Simulation summary

According to DFT (r2SCAN), the lithium-strontium pair (Liᵢ–Sr_Hf) in monoclinic HfO₂ (charge -1, atom: Sr with 7 O at 2.28 to 2.51 Å, part of the defect) has a ground-state Bader charge of Sr of 1.58 e. At the DFT (r2SCAN) level, Ag on Ti's site in tetragonal SrTiO3 (I4/mcm) (charge -3, atom: Sr with 12 O at 2.55 to 3.04 Å, 3.3 Å from the defect) shows a ground-state Bader charge of Sr of 1.61 e and a Δq_Bader(Sr) relative to the pristine bulk of -0.02 e.